PBEsol ΔSCF on r2SCAN+rVV10 geometries predicts that a surface Mo atom (bonded to 10 Mo, and to 2 C and Mo of the adsorbate; 0.2 Å above the adsorbate-free surface's top heavy atom; one of 2 alike) beside intact adsorbed Mo(C6H6)2 on adsorbate-free Mo(110) (adsorbed at an areal density of 0.89/nm²) (remark: its lab check passed, but had no case like this; partly dissociated, with a bond stretched by over 18%; at best metastable, as a reacted form is lower) has a core-level Mo 3d5/2 binding energy (from the Fermi level, calibrated to one measured line) of 227.84 eV and a core-level Mo 3d5/2 binding-energy shift (relative to the substrate's own line) of -0.05 eV.